We ran HSE06 on r2SCAN geometries on an O atom (bonded to 1 Ga and 2 Zn; to 1 In, 1 Ga and 2 Zn without the defect; 2.66 Å from the defect) at an O vacancy holding one H (charge +1; as H on metal; the missing O was bonded to 1 Ga and 2 Zn; nearest metals Ga at 1.7 Å, Zn at 2.0 Å, Ga at 3.0 Å, Zn at 3.1 Å and Ga at 3.7 Å) in InGaZnO₄ in a low-density amorphous state at 5.53 g/cm³ (remark: such values missed their lab check; a learned potential made the glass) and found that its quadrupole coupling C_Q of ¹⁷O is 5.20 MHz.